| crystal | symmetry | measured | theory | remark | formation energy from the elements [eV/atom] |
|---|---|---|---|---|---|
| ZnSnO2 | P2_1/m, monoclinic | - | DFT (LDA) | doubtful: it includes the strain energy of another functional's geometry | -1.33 |
| MnNaRbO3 | Cmcm, orthorhombic | - | PBE+U | - | -1.83 |
| Sn2VMoS8 | C2/m, monoclinic | - | DFT-r2SCAN | doubtful: it includes the strain energy of another functional's geometry | -0.58 |
| ZrNb2GeO8 | Pmm2, orthorhombic | - | DFT-PBEsol | - | -2.50 |
| MnPtNiIn | F-43m | - | PET-OMat-S (machine-learned potential) | - | -0.25 |
| FeNiB | Ima2 | - | DFT (LDA) | doubtful: it includes the strain energy of another functional's geometry | -0.31 |
| Nb4AlC3 | P63/mmc | - | DFT-PBEsol | - | -0.66 |
| AgCo | P-3m1, trigonal | - | DFT (LDA) | doubtful: it includes the strain energy of another functional's geometry | 0.34 |
| BN | Fm-3m | BN (phase not stated): formation enthalpy = -254.4 kJ/mol, or -1.318 eV/atom (298 K) | rev-vdW-DF2 | - | 0.37 |
| BaPbTi2O6 | P4/mmm | - | DFT-PBEsol | - | -2.81 |
| Li7KO4 | P-43m, cubic | - | PBE+D3(BJ) | - | -1.65 |
| V3ZrSi4 | Pmm2, orthorhombic | - | DFT-PBE | - | -0.31 |
| ZrTa2NbN4 | Cmmm | - | rSCAN | doubtful: it includes the strain energy of another functional's geometry | -1.31 |
| AgHF2 (silver hydrogen difluoride) | R-3m, rhombohedral | - | PBE+D4 | - | -1.27 |
| ZrS2 | I41/amd | ZrS2 (hexagonal, P-3m1): formation enthalpy = -577.4 kJ/mol (298 K) | DFT-PBEsol | doubtful: it includes the strain energy of another functional's geometry | -1.49 |
| VTaO5 | P2/m, monoclinic | - | DFT (LDA) | doubtful: it includes the strain energy of another functional's geometry | -2.78 |